crystal, case, functional, remark, result
a-Al2O3 with OH coverage of 7.2 nm⁻², "Si atom (bonded to 4 Br, and to O of the surface) of intact adsorbed SiBr4, coverage 0.90 per nm²", PBEsol ΔSCF on r²SCAN+rVV10 geometries, "its lab check passed, but had no case like this; one small patch, and a learned potential made the glass; the surface is metastable, as it has a lower form; at best metastable, as a reacted form is lower", "Si 2p3/2 core ionization energy (relative to the vacuum level of the surface with no adsorbate, calibrated using one experimental peak) 107.96 eV"
an adlayer of BH on Mo(111), 1.2 nm² cell, r²SCAN+rVV10//rev-vdW-DF2, -, "average formation energy per adsorbate with respect to BH3 and H2 gases, 20.0 adsorbates/nm² -1.86 eV; average formation energy per adsorbate with respect to BH3 and H2 gases, 22.5 adsorbates/nm² -1.74 eV"
monoclinic Ga2O3, "gallium–oxygen divacancy (VGa–VO), charge 0, spin 1/2, on the Ga site with 4 O at a mean 1.84 Å and the O site with 3 Ga at a mean 1.91 Å, about Cs symmetry, nucleus: Ga with 4 O at 1.82 to 1.87 Å, 4.29 Å from the atom with the most spin", PBEsol on HSE06 geometries, the isotropic part lacks core polarization, isotropic hf interaction constant a of ⁶⁹Ga -7.39 MHz; anisotropic part (A∥ − a_iso)/2 of the ⁶⁹Ga hyperfine interaction 0.48 MHz
gas-phase reaction TeH(hmds) → TeH + hmds, hmds: bis(trimethylsilyl)amido, PBE0-D3(BJ), not checked against measurements; spin-orbit coupling is treated only roughly, "BDE at 298 K 223.0 kJ/mol; reaction entropy change at 298 K, 1 bar 172 J/(mol K)"
reaction SF3Cl(g) → SF3(g) + Cl(g), -, PBE0-D3(BJ)//ωB97X-D3(BJ), not checked against measurements, bond dissociation energy at 0 K 2.35 eV
amorphous SiO2 with 4.1 OH per nm², "reaction Ru(tmm)(CO)3 → Ru(tmm)(CO)2* + CO (Ru(tmm)(CO)3 = tricarbonyl(trimethylenemethane)ruthenium) at a full inhibitor layer of trimethoxy(propyl)silane (bound by Si(nPr)(OMe)3 + H* → SiC5H13O2* + CH4O; 2.8 per nm²), less one molecule per cell,, 1.45 nm² cell", optB88-vdW//r²SCAN+rVV10, not checked against measurements; one patch of a glass that a learned potential made; the separated products may be too high; the slab has a lower form, reaction energy between isolated reactants and isolated products 0.48 eV
gas-phase formation of In(CH3)2Cl and CH4 from In(CH3)3 and HCl by protonolysis, -, ωB97X-D3(BJ), -, "In–C interatomic distance for the bond that reacts in the first reactant 2.15 angstrom; In–C Mayer bond order in the first reactant (reacting bond) 1.03; q(In) (Hirshfeld, reactant 1) 0.60 e; H–Cl interatomic distance for the bond undergoing reaction in the second reactant 1.28 angstrom; Mayer bond order (MBO) of the reactive H–Cl bond in the second reactant 0.99"
the reaction CoO(CH2CHCH2)* → CoO* + CH2CHCH2* on Co(0001), -, harmonic transition-state theory on rev-vdW-DF2, this method missed its lab check on barriers, "decadic logarithm of the forward rate coefficient in s⁻¹ at 200 °C 5.5; decadic logarithm of the forward rate coefficient in s⁻¹ at 300 °C 6.8; decadic logarithm of the forward rate coefficient in s⁻¹ at 400 °C 7.7; lg(k_rev/s⁻¹) at 300 °C, site-normalised, unit coverages 8.9"